{"formula": "S/TiN(100) with 2.8 S atoms nm⁻² adsorbed on the originally clean surface", "case": "removal of one surface atom as TiS(g), surface area of 0.71 nm² per cell", "xc": "rev-vdW-DF2//r2SCAN+rVV10", "remark": "not checked against measurements; a rebuilt layer, which a real surface needn't reach; an upper bound", "E_removal (easiest site found, any ligands from the surface) [eV]": 7.27}
{"formula": "platinum dialuminide", "sg": "Fm-3m", "case": "La diffusion via vacancies, Al sublattice, paired with V_Al, rich limits at the elemental references or the onset of spontaneous vacancy formation, other compounds not considered", "xc": "PBEsol on r2SCAN geometries", "remark": "the same calculation in r2SCAN missed its lab check; may not be converged with the cell's size; diffusion in real samples may be far faster", "Pt-rich activation energy for diffusion via equilibrium vacancies [eV]": 1.13, "Al-rich activation energy for diffusion via equilibrium vacancies [eV]": 2.43}
{"formula": "O vacancy near the interface of SiO2 on 4H-SiC, polar (0001)/(000-1) faces", "case": "1.2 Å into the amorphous SiO2 from interface 2, the C face, (000-1), of 4H-SiC against SiO2, total charge 0, reaction: Si-Si + H2O → Si-OH + H-Si", "xc": "RPBE", "remark": "one path at one site in one model; not checked against measurements", "initial-state energy, E_IS, with the lone neutral site and H2O in the gas phase as the energy zero [eV]": -0.11, "E_FS relative to neutral site + H2O(g) [eV]": -1.54}
{"formula": "HfF4 (100) surface", "case": "ligand transfer F* + Sn(acac)2 → acac* + SnF(acac), which hands acac to a top Hf atom (originally bonded to 6 F), surface area of 1.52 nm² per cell", "xc": "r2SCAN+rVV10", "remark": "not checked against measurements", "energy of the most stable bound state found, relative to the separated reactants [eV]": -3.17, "ΔE_reaction, most strongly bound state found to noninteracting products [eV]": 1.80}
{"formula": "reaction Si2Cl6* → 2 SiCl3* on Si-terminated NbSi2(10-12) precovered with 3.3 N(CH3)2 per nm²", "case": "in-plane cell area 1.53 nm²", "xc": "optB88-vdW//rev-vdW-DF2", "remark": "the same calculation in rev-vdW-DF2 missed its lab check on clean surfaces' barriers; the surface itself rearranges; the layer rearranges into a higher form than its reference, and a lower one may exist; the search may have missed a lower arrangement of the layer; a lower path, on which other bonds change too, may exist; only an estimate, as no saddle converged", "E_TS relative to the gas-phase reactant [eV]": 1.14}
{"formula": "amorphous indium gallium oxide with an atomic In:Ga ratio of 1:1", "case": "O atom (bonded to 3 In and 1 Ga; 3.74 Å from the defect) at an O vacancy (charge +2; the missing O was bonded to 3 In; nearest metals In at 2.7 Å, In at 2.7 Å, Ga at 2.8 Å, In at 2.9 Å and In at 3.2 Å)", "xc": "LAK on r2SCAN geometries", "remark": "such values missed their lab check; a learned potential made the glass", "nuclear quadrupole coupling constant C_Q of ¹⁷O [MHz]": 2.08}
{"formula": "the reaction HCOOH* → CHOH* + O* on Ru(0001) precovered with 1.3 (Cp) per nm²", "case": "1.59 nm² cell", "xc": "harmonic transition-state theory on optB88-vdW//rev-vdW-DF2", "remark": "the same calculation in rev-vdW-DF2 missed its lab check on clean surfaces' barriers", "lg(k_fwd/s⁻¹) at 200 °C": 3.7, "lg(k_fwd/s⁻¹) at 300 °C": 5.2, "lg(k_fwd/s⁻¹) at 400 °C": 6.3}
{"formula": "hydroxylated α-cristobalite SiO2(101) (single silanols, 4.9 OH/nm²)", "case": "band of the O-H stretch of hydrogen-bonded OH bonded to Si (one mode per cell) at the reacting site before the step O-HfCl3* + MeNH2 → O-HfCl2(NHMe)* + HCl (earlier: HfCl4 binds at O-H and loses Cl as HCl), in-plane cell area of 1.6 nm²", "xc": "rev-vdW-DF2", "remark": "such values missed their lab check in r2SCAN+rVV10", "harmonic frequency [cm-1]": 3487}
{"formula": "reaction PtCl2(CO)2* → PtCl2(CO)* + CO* on Si-terminated PtSi(011) (axes b < a < c) precovered with 5.7 I per nm²", "case": "in-plane cell area 1.58 nm²", "xc": "RPBE//rev-vdW-DF2", "remark": "the surface itself rearranges; the layer rearranges into a higher form than its reference, and a lower one may exist; getting through the layer probably has a higher barrier; only an estimate, as no saddle converged; it binds differently on the clean surface; the clean surface's value is doubtful", "ΔΔE_TS (covered − clean, each vs. gas phase) [eV]": 3.23}
{"formula": "splitting of surface-bound SiH3Cl into adsorbed SiH3 and one chlorine adatom on the silicon-terminated (10-12) face of TaSi2 precovered with 6.5 iodine atoms per square nanometer", "case": "in-plane cell area 1.53 nm²", "xc": "harmonic transition-state theory on RPBE//rev-vdW-DF2", "remark": "the barrier may be far too high, as the path may not begin at the reactant's lowest pose; the surface itself rearranges; the search may have missed a lower arrangement of the layer", "log10 of the reactive sticking probability at 300 °C, assuming no blocking by the layer": -29.9}
{"formula": "the reaction CH2CHCH* → CHCHCH* + H* on Ni-terminated δ-Ni2Si(100) (axes b < a < c) precovered with 15.3 Si per nm²", "case": "1.05 nm² cell", "xc": "r2SCAN+rVV10//rev-vdW-DF2", "remark": "the same calculation in rev-vdW-DF2 missed its lab check on clean surfaces' barriers; the surface itself rearranges", "activation barrier relative to the adsorbed reactant [eV]": 1.73}
{"formula": "fluorinated wurtzite ZnO(10-10) with 11.9 F per nm²", "case": "surface Zn atom (bonded to 2 O and 2 F, and to F of the adsorbate; 2.7 Å below the adsorbate-free surface's top heavy atom) beside reacted ClF3 (split into ClF2 (on O and Zn) and F (on Zn)), 0.75 nm⁻² coverage", "xc": "PBEsol ΔSCF on r2SCAN+rVV10 geometries", "remark": "its lab check passed, but had no case like this; the surface is metastable, as it has a lower form; other products may be lower", "Zn 2p3/2 binding energy shift relative to the substrate peak [eV]": 0.84}
{"formula": "3C-SiC", "sg": "F-43m", "case": "interstitial Mn, charge +1, no free-carrier scattering", "xc": "PBEsol (partly with r2SCAN force constants) + T-matrix and Boltzmann transport", "remark": "the same calculation in r2SCAN missed its lab check on dopants that give free carriers; the defect's scattering is probably a little low; may not be converged in the phonon mesh", "concentration of defects at which the phonon thermal conductivity at 300 K falls by 10% [cm⁻³]": 7.2e+18, "concentration of defects at which the phonon thermal conductivity at 300 K falls by 50% [cm⁻³]": 1e+20}
{"formula": "pristine (-111) facet of m-HfO2", "case": "surface Hf atom (bonded to 6 O, and to F of the adsorbate; 1.1 Å below the adsorbate-free surface's top heavy atom) beside intact adsorbed CHF3, 0.76 nm⁻² coverage", "xc": "r2SCAN+rVV10", "minimum bond distance r_min(Hf–O) [Å]": 2.02, "max. Hf-O bond distance [Å]": 2.24, "Hf–F bond length to the adsorbate [Å]": 2.49}
{"formula": "amorphous InGaZnO_x (In/Ga/Zn molar ratio 2/1/2)", "case": "H atom (neighbours Ga at 1.75 Å (which has 4 O), In at 1.77 Å (4 O); nearest O at 2.40 and 2.52 Å) at interstitial H (charge -1; as H on metal; nearest metals Ga at 1.7 Å, In at 1.8 Å, Zn at 3.0 Å, In at 3.0 Å and Zn at 3.1 Å)", "xc": "r2SCAN meta-GGA", "remark": "such values missed their lab check, which had only other elements; a learned potential made the glass; usually not the lowest form at this charge; includes a lasting rearrangement of the glass", "²H QCC (C_Q) [MHz]": 0.085, "quadrupolar asymmetry parameter η_Q": 0.14}
{"formula": "aniline adsorbed on GaN(0001), with three Cl for every four top Ga atoms", "case": "coverage 0.95 × 10¹⁴ cm⁻², molecular state", "xc": "r2SCAN+rVV10", "remark": "the slab has an unscreened polarization field; a bond of the surface opens", "energy cost of deforming the surface to its adsorbed geometry [eV]": 1.71, "deformation energy of the adsorbate [eV]": 0.24, "adsorbate-slab interaction energy, excluding deformation energies [eV]": -2.64, "ΔE_c,nl on adsorption (nonlocal dispersion term) [eV]": -0.42}
{"formula": "cubic diamond (carbon)", "case": "B_C–O_C, charge 0, spin 1/2, about Cs symmetry, nucleus: C with 4 C at 1.53 to 1.55 Å, 2.33 Å from the atom with the most spin", "xc": "PBEsol on HSE06 geometries", "¹³C isotropic hyperfine parameter a_iso [MHz]": 35.1, "dipolar part of the ¹³C hyperfine interaction, (A∥ − A_iso)/2 [MHz]": 4.10, "integrated spin magnetization in the atom's Voronoi volume [electrons]": 0.036}
{"formula": "V_O near the interfaces of SiO2 on polar-terminated GaN", "case": "3.0 Å into the amorphous SiO2 from interface 1, the Ga face, (0001), of GaN against SiO2, total charge 0, reaction: among the atoms of Si-Si + a free H atom, a step that breaks Ga-O and forms Si-H", "xc": "HISS", "remark": "one path at one site in one model; the start was held apart, and is no minimum; not checked against measurements", "E_init relative to the isolated neutral site and a free H atom [eV]": -1.04}
{"formula": "amorphous InGaZnO_x (In/Ga/Zn molar ratio 1/3/2)", "case": "O atom (bonded to 2 Ga and 2 Zn; 3.53 Å from the defect) at interstitial H (charge -1; as a hydroxyl; nearest metals Ga at 2.4 Å, Zn at 2.5 Å, In at 2.6 Å, Zn at 2.8 Å and Zn at 2.8 Å)", "xc": "r2SCAN meta-GGA", "remark": "not checked against measurements; a learned potential made the glass; metals trap two of the electrons, and in HSE06 such forms are almost never as stable as charge +1; without the cell's charged background, about 0.2 eV higher per unit of positive charge; with the core hole its sign may differ", "initial-state O 1s core-level binding energy shift relative to the O average in the defect-free film [eV]": 0.59, "defect-induced initial-state shift in the O 1s binding energy of the same atom [eV]": 0.13}
{"formula": "gas-phase dissociative ionization e⁻ + SbCl3(PMe3) → SbCl3 + PMe3⁺ + 2 e⁻", "xc": "r2SCAN-D4//ωB97X-D3(BJ)", "remark": "not checked against measurements", "minimum energy thermochemically required for the reaction at 0 K [eV]": 8.27}
{"formula": "Si(111) surface with all other sites capped by H", "case": "band of the Si-H stretch of SiH bonded to three Si (2 modes per cell) at the reacting site after the step B2H6(g) → BH3* + BH3(g) (at two neighbouring top atoms (bare Si and bare Si)), in-plane cell area of 1.2 nm²", "xc": "r2SCAN+rVV10", "remark": "the product may have lower forms", "intensity-weighted average harmonic wavenumber [cm-1]": 2177, "anharmonicity-corrected wavenumber (Morse model) [cm-1]": 2098, "harmonic frequency of the deuterated isotopologue (D replacing H) [cm-1]": 1565}
{"formula": "amorphous Ga-Zn oxide (Ga:Zn = 1:1)", "case": "O atom (bonded to 2 Ga and 1 Zn at 1.85 to 1.96 Å), defect-free, quenched sample 8", "xc": "LAK on r2SCAN geometries", "remark": "such values missed their lab check; a learned potential made the glass", "nuclear quadrupole coupling constant C_Q of ¹⁷O [MHz]": 4.78}
{"formula": "oxidation of SiF3-H at its Si-H bond by HCl-containing aqueous H2O2", "case": "3 additional explicit water molecules, 1 M preassociated etchant, stepwise oxidation", "xc": "ωB97M-V/C-PCM//B3LYP-D4", "remark": "this method missed its lab check", "Gibbs free energy barrier at 25 °C (largest rise from the reactants or any preceding minimum) [kJ/mol]": 107.3, "per-bond log10 TST rate (rate in s⁻¹) for 1 M preassociated etchant at T = 25 °C": -6.0}
{"formula": "aqueous HF2⁻ etching of the Si-O bond of Si(CH3)2-O in the ring cluster Si(CH3)2O(SiH2O)2 (model of a low-k organosilicate dielectric)", "case": "1 M etchant, 3 more waters treated explicitly, associative channel", "xc": "r2SCAN-D4/SMD//B3LYP-D4", "remark": "this method missed its lab check; the change with temperature is unreliable", "log10(k_Eyring/s⁻¹) per bond at 80 °C with 1 mol/L etchant": -1.5}
{"formula": "reaction dmap* → CH3CHCH2N(CH3)CH3* + O* on Al-terminated Ni2Al3(10-11)", "case": "dmap: 1-dimethylamino-2-propoxide", "xc": "r2SCAN+rVV10//rev-vdW-DF2", "remark": "the same calculation in rev-vdW-DF2 missed its lab check", "activation barrier relative to the adsorbed reactant [eV]": 1.27}
{"formula": "magnesia", "sg": "Fm-3m", "case": "Ga_Mg–N_O, charge +1, spin 1/2, about C2v symmetry, nucleus: O with 6 Mg at 2.08 to 2.12 Å, 3.01 Å from the atom with the most spin, mean of 2 alike", "xc": "PBEsol on HSE06 geometries", "¹⁷O A_iso [MHz]": 1.41, "A_dip(¹⁷O) (A∥ = A_iso + 2A_dip) [MHz]": -0.12, "¹⁷O NQCC [MHz]": 0.41, "integrated spin magnetization in the atom's Voronoi volume [electrons]": -0.002}
{"formula": "H-covered Ge(100)-p(2×1) with all dimers doubly occupied (one H per dimer Ge)", "case": "Cl atom (bonded to Ge of the surface) of the adsorbed product of the step Ge-H* + BCl3 → Ge-Cl* + BHCl2, 0.78 nm⁻² coverage", "xc": "r2SCAN ΔSCF on r2SCAN+rVV10 geometries", "remark": "the product may have lower forms", "E_B(Cl 2p3/2) (adsorbate-free surface E_vac = 0, calibrated to one experimental line) [eV]": 203.10}
{"formula": "HOAc-aided hydrolytic cleavage of Si-O in SiF3-OSi(OH)3 in water, SiF3-OSi(OH)3 being a cluster model of SiO2", "case": "1 M etchant, 3 more waters treated explicitly, associative channel", "xc": "LC-ωPBE-D3(BJ)/SMD//B3LYP-D4", "remark": "this method missed its lab check", "ΔG(TS4) vs. separated reactants (Si–O cleavage, 25 °C) [kJ/mol]": 34.8, "Gibbs free energy change from the separated reactants to the product complex at 25 °C [kJ/mol]": 26.1}
{"formula": "C-type yttria", "case": "Ge_Y–Zr_Y, defect charge 0, sites: Y (6 × O at 2.28 Å) and Y (6 × O at 2.25–2.33 Å)", "xc": "r2SCAN meta-GGA", "remark": "such values missed their lab check, which had only other elements", "defect-induced change in the 3d binding energy of one yttrium atom 2.9 Å from the center of the defect (initial-state model, relative to the perfect crystal) [eV]": 0.27, "defect-induced change in the 3d binding energy of one yttrium atom 3.4 Å from the center of the defect (initial-state model, relative to the perfect crystal) [eV]": -0.01, "defect-induced change in the 3d binding energy of one yttrium atom 4.4 Å from the center of the defect (initial-state model, relative to the perfect crystal) [eV]": -0.23, "defect-induced change in the 3d binding energy of one yttrium atom 4.5 Å from the center of the defect (initial-state model, relative to the perfect crystal) [eV]": -0.02, "defect-induced change in the 3d binding energy of one yttrium atom 4.6 Å from the center of the defect (initial-state model, relative to the perfect crystal) [eV]": -0.22, "defect-induced change in the 3d binding energy of one yttrium atom 5.2 Å from the center of the defect (initial-state model, relative to the perfect crystal) [eV]": 0.05}
{"formula": "compressively strained SiO2/Si(001) (1.5% biaxial)", "case": "O atom (bonded to 2 Si at 1.60 to 1.62 Å with an angle of 146°; 3.3 Å from the defect's centre; 4.3 Å into the amorphous SiO2 from the other interface) at interstitial H (charge -1; 5.1 Å into the amorphous SiO2 from the interface) in a stack", "xc": "r2SCAN ΔSCF on HSE06 geometries", "remark": "atoms' shifts narrowly missed their lab check; one small model of the interface", "O 1s BE shift (reference: mean peak position inside the amorphous SiO2, defect absent) [eV]": -1.12}
{"formula": "c-indium(III) oxide", "case": "Mn_In, site In (C2), q = +2, 2 unpaired spins", "xc": "r2SCAN meta-GGA", "Mn–O interatomic distance (4 closest O neighbours) [Å]": 1.86, "manganese–oxygen separation for the 5th to 6th closest neighbouring oxygen atoms [Å]": 2.07}
{"formula": "oxygen vacancy near the a-ZrO2/a-Al2O3 interface", "case": "0.6 Å into the amorphous ZrO2 from interface 1, total charge +2, reaction: H in the O vacancy + H on a nearby anion → the vacancy + H2", "xc": "r2SCAN meta-GGA", "remark": "one path at one site in one model; the start is hardly a minimum; the reactants have a lower arrangement; not checked against measurements", "ΔE‡ (forward) [eV]": 0.02}